| formula | space group | case | method | remark | ΔE$_f$ [eV per atom] |
|---|---|---|---|---|---|
| As2 Ge2 Te5 | #156 | 29% unlike-species pairs, P3m1 ordering | LDA | doubtful: it includes the strain energy of another functional's geometry | -0.04 |